Calculated properties

When the (100) surface of Cd3Zn2Se2Te3 in Imm2 (6.5 Å film) is calculated with HSE06, the average nearest-neighbor distance is 2.616 Å, the film thickness (nucleus to nucleus) is 5.011 Å and the shortest interatomic distance is 2.430 Å. We ran rVV10 on Hf₂NbS₃Te₃ in P3m1, #156 and found that its electronic DOS in a window of about ±0.4 eV centered on the Fermi energy is 0.455 states/eV per atom. When the (10-10) Nb₂CoAl₃ surface in P6₃/mmc, #194 (d_slab = 13.3 Å) is calculated with HSE06, the electronic DOS in a window of about ±0.2 eV centered on the Fermi energy is 0.392 states/eV per atom. We ran r2SCAN+rVV10 on Pb substituting for Zr in 1T-ZrTe2 in P-3m1 (5.56% Pb) and found that its cell parameter a is 4.016 Å, its c-axis length is 6.717 Å, its mean distance between the dopant and its 6 nearest neighbours is 3.105 Å and its ΔV/V (per-atom volumes) is 1.291 %. We ran r2SCANh on a neutral H vacancy in Ba2OsH6 in Fm-3m (36-atom cell) and found that its theoretical widest band gap in the vicinity of the Fermi level is 1.744 eV, its theoretical energy of the lowest unoccupied state relative to the highest occupied state is 1.744 eV, its cell spin magnetic moment is 1 μ_B and its largest local spin magnetic moment μ_spin is 0.272 μ_B. When GaB2NAs2 in P3m1 is calculated with r2SCAN, the cell parameter a is 3.326 Å and the c-axis length is 8.198 Å. When MgYCuP₂ in P3m1, #156 is calculated with r2SCAN+D3(BJ), the cell volume per atom is 18.5 A^3/atom. When a sheet of HfTiS2Se2 in Pm (1 layer) is calculated with rMS-RPBEl, the ionization potential (IP) is 5.53 eV. We ran r2SCAN on ordered Sr₀.₇₅Ca₀.₂₅Se in Pm-3m, #221 and found that its harmonic mean of the directional hole effective masses is 0.455 mₑ, its maximum zone-centre phonon frequency ω_max of the modelled cell is 160.3 cm^-1 and its energy of mixing ΔE_mix (reference states: SrSe and CaSe, both in space group Fm-3m) is 18.62 meV atom⁻¹. When a neutral N interstitial (Nᵢ) in Ga₅AlN₆ in C222, #21 (calculated in a cell of 24 atoms) is calculated with HSE06, the theoretical energy of the lowest unoccupied state relative to the highest occupied state is 2.027 eV, the cell spin magnetic moment is 1 μ_B and the largest local spin magnetic moment μ_spin is 0.393 μ_B. When the (001) surface of K2TiBr4I2 in C2/m (12.5 Å film) is calculated with TPSS (remark: doubtful: it includes the strain energy of another functional's geometry), the surface energy γ is 0.03 J/m². We ran PBEsol on the (11-20) SrMgCu₂Ga₂ surface in P-3m1, #164 (d_slab = 4.3 Å) and found that its surface energy γ is 1.01 J/m². When a sheet of MoReS4 in Cm (2 layers) is calculated with r2SCAN+rVV10+SOC (remark: doubtful), the ionization potential (IP) is 4.90 eV. When GeTiTe₃ in R-3, #148 is calculated with LDA, the cell volume per atom is 26.1 A^3/atom. We ran PET-MAD-S 1.6 (machine-learned potential) on Sc6As2PSb2Bi in C2/m and found that its cell volume per atom is 22.8 A^3/atom. We ran HSE06 on Co₃Ga in I4/mmm, #139 and found that its magnetic moment is 1.22 μB/atom. When a neutral Ca vacancy defect (Vac(Ca)) (13-fold site) in ordered Sr₀.₅Ca₁.₅Zn in P4mm, #99 (24-atom cell, μ_i = μ_i(pure element)) is calculated with PBEsol, the defect formation energy is 1.62 eV. When SnPbSeTe in C2, #5 is calculated with r2SCAN, the cell volume per atom is 31.9 A^3/atom. We ran HSE06 on a Pd atom occupying a Si lattice site (Pd(Si)) in quartz (SiO₂) in P3₂21, #154 (1/18 substitution) and found that its theoretical widest band gap in the vicinity of the Fermi level is 3.775 eV and its theoretical energy of the lowest unoccupied state relative to the highest occupied state is 2.370 eV. As measured, undoped SiO2 (hexagonal, P3121) has a band gap of 8.9 eV (direct). We ran PBEsol on a Ni atom occupying an Au lattice site (Ni(Au)) in Y₃Au₂Al₃ in P31m, #157 (1/6 substitution) and found that its substitutional energy is 0.79 eV. When In substituting for Mg in CaMgP in I4/mmm (1 in 10) is calculated with r2SCAN, the cell parameter a is 4.137 Å, the c-axis length is 14.97 Å, the mean distance between the dopant and its 8 nearest neighbours is 2.943 Å and the ΔV/V (per-atom volumes) is 0.598 %. When C40 VSi2 in P6222 is calculated with r2SCAN, the electronic DOS in a window of about ±0.2 eV centered on the Fermi energy is 0.545 states/eV per atom. When SrPbAl₂O₆ in Fm-3m, #225 is calculated with PBEsol+D3(BJ), the Debye temperature derived from elastic moduli is 539.9 K. We ran r2SCAN+D3(BJ)-ATM on a P atom occupying an O lattice site (P(O)) (3-fold site) in cotunnite HfO₂ (1/16 substitution) and found that its cell spin magnetic moment is 1 μ_B and its largest local spin magnetic moment μ_spin is 0.432 μ_B.